DFT results

At the DFT-LDA level, ordered Al0.5Ga0.5B2 (No. 71) (remark: doubtful: it includes the strain energy of another functional's geometry) shows an excess enthalpy over a mechanical mixture of P6/mmm AlB2 and P6/mmm GaB2 of 13.49 meV atom⁻¹.